First-principles data

tetragonal potassium radium tin telluride (K₂RaSnTe₄) (I4̄2m)
functional: r²SCAN+rVV10
mean atomic volume: 37.8 Å³ per atom

orthorhombic barium manganese hafnium selenide (Ba₂MnHfSe₅) (Cmc2₁), at 300 K
functional: r²SCAN+rVV10
median velocity of phonons carrying heat along the best-conducting direction: 1.4 km/s
median phonon scattering time for heat-carrying modes in the direction of best heat conduction: 9.0 ps